DFT results

## C6 Si5 Ti1 (#156)
PET-OMAD-S (machine-learned potential) results
E_f: -0.20 eV/atom

## Co2 Pd1 Pt1 (#123)
DFT (PBEsol) results
bulk modulus B0: 234 GPa

## Ca1 Mg1 Pd2 Si2 (#164)
GAM results
E_f: -0.44 eV/atom

## Rb3LuCl6 (R-3)
DFT (PBEsol) results
static εr: 6.1

## Al1 As1 Ga1 P1 (#160), -2% uniaxial strain along [0001]
DFT (PBEsol) results
lowest zone-center optical phonon frequency (negative if imaginary): 68.94 1/cm

## C2 O4 Si1 (#15)
hybrid DFT (HSE06) results
theoretical direct band gap: 2.950 eV

## As2 Bi1 Ca3 H3 Zn3 (#146)
DFT (r2SCAN) results
CBM effective mass: 0.30 mₑ

## Ba2 Mn1 Se6 Ti1 (#164), +1.5% biaxial strain in the (0001) plane
DFT (r2SCAN) results
remark: not the ground state
total magnetic moment per atom: 0.30 μ_B/atom

## At2 H4 Li3 Na3 (#21)
r2SCAN+D3(BJ) results
E_f: -0.69 eV/atom

## Pb2Bi2STe4 (R3m)
hybrid DFT (HSE06) results
theoretical band gap Eg: 0.55 eV

## MgIr3 (Imm2)
DFT (LDA) results
E_f: -0.25 eV/atom

## Ba2 La1 O6 Ta1 (#12)
MACE-MPA-0 (machine-learned potential) results
V/N: 16.6 Å3/atom

## ZnO (P42/mnm)
PBEsol on HSE06 bands + SOC results
orientation-averaged electron mobility at 300 K: 369.9 cm²/(V s)
electron mobility perpendicular to the c axis at 300 K: 341.8 cm²/(V s)
mobility of electrons parallel to the c axis at T = 300 K: 425.9 cm²/(V s)
μn (∥ stress, 300 K): 425.9 cm²/(V s)
mean electron mobility transverse to the applied stress at 300 K: 341.8 cm²/(V s)
observed: ZnO (P63mc): electron mobility 150 cm²/(V s) (in the basal plane); ZnO (adamantine, P63mc): electron mobility 200 cm²/(V s) (300 K, Hall mobility); ZnO (hexagonal, P63mc): electron mobility 167 cm²/(V s) (single crystal, 9.3e+16 carriers per cm³, along c, Hall mobility, hydrothermal, n-type)

## Au5InSb (P4/mmm)
WC results
V/N: 20.2 Å3/atom

## La3MoO6 (R-3)
CHGNet 0.3.0 (machine-learned potential) results
remark: not the ground state; doubtful: it relaxed to a cell whose proportions differ from the given one's by over 8%
bulk modulus B0: 112 GPa

## Pt4AuCuSn2 (Amm2), on the lattice of Ni4AuCuSn2
DFT (r2SCAN) results
electronic density of states near the Fermi level (within about 0.2 eV): 0.369 states/eV per atom